Computed values

TASK on r2SCAN geometries run on InN (P63mc) with O on 6.25% of the N sites (2.0×10²¹ cm⁻³), periodic array of neutral dopants, at the undoped r2SCAN lattice, no spin-orbit coupling (remark: the same calculation in HSE06 missed its lab check) finished: calculated change in the band gap (undoped host with as many electrons in jellium) = -0.103 eV, rise of the absorption edge (undoped host with as many electrons in jellium) = 2.265 eV, optical effective mass (undoped host with as many electrons in jellium) = 0.525 m_e, unscreened plasma energy (undoped host with as many electrons in jellium) = 2.29 eV
r2SCAN on r2SCAN+rVV10 geometries run on γ-InSe (R3m) with Cl on 3.12% of the Se sites (5.3×10²⁰ cm⁻³), bulk layered crystal, periodic array of neutral dopants, site beside 3 In (in its layer's upper half, along z), at the undoped r2SCAN+rVV10 lattice, no spin-orbit coupling (remark: the same calculation in HSE06 missed its lab check) finished: calculated change in the band gap (undoped host with as many electrons in jellium) = -0.005 eV